1. OPb, free-standing 2D crystal, uniaxial ΔL/L0 = +6% along the in-plane direction orthogonal to a shortest lattice vector: PBEsol energy relative to the unstrained cell -0.142 meV/atom, uniaxial stress, positive in tension 0.086 N/m
2. ilmenite-type O3SiZn, [1-100] axis strained uniaxially by -0.75%: MACE-MPA-0 (machine-learned potential) energy relative to the unstrained cell 0.451 meV/atom, uniaxial stress, positive in tension -2.059 GPa
3. ordered Sn0.5Ge0.5Se in Pmn2_1, under biaxial strain of +3.6% in the (010) plane: LDA energy relative to the unstrained cell 15.70 meV/atom, mean in-plane stress, positive in tension 2.652 GPa
4. BiTeCl in P63mc, +2% biaxial strain in the (0001) plane: r2SCAN+rVV10 energy relative to the unstrained cell 4.355 meV/atom, mean in-plane stress, positive in tension 1.067 GPa
5. C6Si5Sn in P3m1, [11-20] axis strained uniaxially by +1.5%: SevenNet-l3i5 (machine-learned potential) energy relative to the unstrained cell 2.415 meV/atom, uniaxial stress, positive in tension 4.535 GPa
6. BiSb3SeTe5 in R3m, under +2.25% shear between [100] and [010]: PBE+D3(BJ) energy relative to the unstrained cell 1.482 meV/atom, shear stress 0.674 GPa
7. AlCl3, free-standing 2D crystal, isotropic in-plane strain of -2%: PET-MAD-S 1.6+D3(BJ) (machine-learned potential) energy relative to the unstrained cell 5.981 meV/atom, mean in-plane stress, positive in tension -1.309 N/m
8. O6PbSrTi2 in Imm2, [001] axis strained uniaxially by -1.5%: r²SCAN energy relative to the unstrained cell 1.487 meV/atom, uniaxial stress, positive in tension -2.668 GPa
9. Li2CuTeS3I in Cm, -1% biaxial strain in the (010) plane: PET-OMat-S (machine-learned potential) energy relative to the unstrained cell 0.806 meV/atom, mean in-plane stress, positive in tension -0.562 GPa
10. LuNbSe4, sheet, +1.5% uniaxial strain in its plane, at right angles to a shortest lattice vector: PET-OMat-S (machine-learned potential) energy relative to the unstrained cell 1.472 meV/atom, uniaxial stress, positive in tension 0.756 N/m
11. Al3Co3Ti2 in P-4m2, under biaxial strain of +0.75% in the (001) plane: EAM (force field) (remark: doubtful: it relaxed to a cell whose proportions differ from the given one's by over 8%) energy relative to the unstrained cell 0.581 meV/atom, mean in-plane stress, positive in tension 0.828 GPa
12. 14H-CSi in P3m1, under biaxial strain of +1.5% in the (10-10) plane: Vashishta (force field) energy relative to the unstrained cell 6.337 meV/atom, mean in-plane stress, positive in tension 6.329 GPa